Simulation summary

Crystal & System & Functional & Remark & E$_{ea}$ relative to the bulk conduction-band edge (mean of both sides) [eV] \\
\hline
a free-standing (100) film of 6 cation layers cut from monoclinic (P21/c) ZrO2 & at -3% biaxial strain, bare & HSE06 on r²SCAN+rVV10 geometries & not checked against measurements; the k-mesh can miss a band edge & 2.88 \\
a free-standing (-111) film of 5 cation layers cut from monoclinic (P21/c) HfO2 & with 4 × (O added as a peroxide) on each face per 44 Å² cell & r²SCAN+rVV10 & not checked against measurements; the k-mesh can miss a band edge & 4.39 \\
unsupported 5-cation-layer Hf$_{0.5}$Zr$_{0.5}$O$_{2}$ (101) slab cleaved from the tetragonal P42/nmc phase & indexed on a 3.6 × 3.6 × 5.2 Å cell, Hf and Zr in alternate planes, 2×1 cell, bare & one-shot HSE06 on r²SCAN+rVV10 orbitals and geometries & not checked against measurements; the k-mesh can miss a band edge & 2.31 \\